Within DFT (r2SCAN), Sc6Zr2N in P-3m1 is found to have a crystal density of 3.97 g/cm3, an energy relative to competing phases of 88 meV per atom, a cohesive energy (E_coh) of 4.89 eV/atom and an electronic DOS g(EF) of 0.80 per eV per atom.

CsCl-type HfRh was studied in r2SCAN+rVV10, where its crystal density equals 13.71 g/cm3, its energy relative to competing phases equals 67 meV per atom, its cohesive energy (E_coh) equals 7.13 eV/atom and its electronic DOS g(EF) equals 0.86 per eV per atom.

Within DFT (r2SCAN), cesium tetrathiomolybdate in Pnma is found to have a crystal density of 3.39 g/cm3, an energy relative to competing phases of -91 meV per atom and a cohesive energy (E_coh) of 3.88 eV/atom.

MnO₇Si₂Sr₂ melilite was studied in r2SCAN+U+rVV10, where its crystal density equals 3.91 g/cm3 and its energy relative to competing phases equals -14 meV per atom.

Co₅Ga₂Mn in P4/mmm was studied in DFT (r2SCAN), where its crystal density equals 8.79 g/cm3, its energy relative to competing phases equals -24 meV per atom, its cohesive energy (E_coh) equals 4.26 eV/atom and its electronic DOS g(EF) equals 0.39 per eV per atom.

Within DFT (r2SCAN), B₁₆P₁₆RuSi₃₁ in C2 is found to have a crystal density of 2.80 g/cm3, an energy relative to competing phases of 82 meV per atom and a cohesive energy (E_coh) of 4.94 eV/atom.

CsCu₃S₂ in P-3m1 was studied in DFT (r2SCAN), where its crystal density equals 3.93 g/cm3, its energy relative to competing phases equals -36 meV per atom and its cohesive energy (E_coh) equals 3.66 eV/atom.

Within r2SCAN+rVV10, ZrBr in R-3m is found to have a crystal density of 5.66 g/cm3, an energy relative to competing phases of -45 meV per atom, a cohesive energy (E_coh) of 4.91 eV/atom and an electronic DOS g(EF) of 0.16 per eV per atom.